InSc3N2As2 (P3m1) | r²SCAN+SOC | calculated band gap 0.00 eV
monoclinic KGeH3 (P2_1/m) | RS-DDH | calculated band gap 4.03 eV
CdTe, at 1 GPa | DD-r²SCANH | calculated band gap 1.75 eV [experiment: CdTe (β, F-43m) at ambient pressure: band gap = 1.44 eV (300 K)]
rhombohedral ordered InSe0.75S0.25 (R3m), -1% biaxial strain in the (0001) plane | DD-r²SCANH | calculated band gap 1.78 eV
monoclinic ordered KAlSe1.5Te0.5 (C2), on the lattice of Ag2Al2Se3Te | DFT (PBEsol) | calculated band gap 1.80 eV
Ti6Al2As (P-62m) | HSE12s | calculated band gap 0.00 eV
BN (Fmm2), +1.8% shear strain between [001] and [010] | rVV10 | calculated band gap 3.41 eV [experiment: unstrained BN (hexagonal, P63/mmc): band gap = 5.97 eV (single crystal)]
tetragonal ordered Mg0.5Zn0.5Se (P-4m2), 3 + 3 superlattice | DFT (PBEsol) | calculated band gap 1.70 eV
tetragonal ordered In0.4Ga0.6As (I-4m2) | hybrid DFT (HSE06) | calculated band gap 0.78 eV [experiment: In0.4Ga0.6As (alloy, F-43m): band gap = 0.9 eV (polycrystal, direct, n-type, extrapolated to 0 K, optical absorption)]
Co2FeSn (P4/mmm) | PBEsol+DMFT | calculated band gap 0.00 eV
Cs2PbCl3I (I4mm) | TASK | calculated band gap 4.01 eV
monoclinic ordered PtTe0.5S0.5Se (C2/m) | DFT (LDA) | calculated band gap 0.00 eV
monoclinic Sn2CdO2Cl2 (C2/m) | hybrid DFT (HSE06) | calculated band gap 2.91 eV
monoclinic Sn2HfF8 (C2/m) | DD-r²SCANH+SOC | calculated band gap 6.76 eV
tetragonal ordered Mg0.6Zn0.4Se (I-4m2) | SCAN | calculated band gap 2.52 eV
B19 TiPd, +1.2% biaxial strain in the (100) plane | hybrid DFT (HSE06) | calculated band gap 0.00 eV
orthorhombic BaPtSnGe2 (Fmm2) | HSE12s+SOC | calculated band gap 0.00 eV
tetragonal ordered LiMg0.5Cd0.5As (P-4m2), on the lattice of Li2MgCdP2 | revTPSS | calculated band gap 1.09 eV
tetragonal CaSiN2 (I-42d) | DFT (PBEsol) | calculated band gap 3.96 eV [experiment: CaSiN2 (orthorhombic, Pbca): optical gap = 4.16 eV (powder, diffuse reflection spectrum)]
tetragonal VNi (P4/nmm) | HSE03 | calculated band gap 0.00 eV
monoclinic K2ScSbTe3S (Pm), -1.2% uniaxial strain along [001] | hybrid DFT (HSE06) | calculated band gap 1.91 eV
monoclinic MgCd2ZnSO3 (Pm) | TPSS | calculated band gap 0.59 eV
tetragonal W2GaP (P4mm) | r²SCAN+rVV10 | calculated band gap 0.00 eV
monoclinic Rb2KInI4 (P2/m) | mTASK | calculated band gap 5.04 eV
trigonal LaMgNi2Ga2 (P-3m1) | r²SCAN+rVV10 | calculated band gap 0.00 eV
rhombohedral Cu2TiCl6 (R3) | rVV10 | calculated band gap 0.81 eV
rhombohedral BaCN2 (R-3m) | N12-SX | calculated band gap 3.97 eV
beta-MoGe2 (I4/mmm), +0.8% uniaxial strain along [001] | OFR2 | calculated band gap 0.00 eV [experiment: unstrained MoGe2 (phase not stated): band gap = 0 eV (metallic, no gap)]
Ag2LuBiTe4 (P2/m) | CAM-B3LYP+SOC | calculated band gap 2.09 eV
ZrRh2Ga (I4/mmm) | HISS | calculated band gap 0.00 eV
GaPbS (R-3m) | hybrid DFT (HSE06) | calculated band gap 0.00 eV
rhombohedral Ba2PtAl2 (R-3m) | HSE12 | calculated band gap 0.00 eV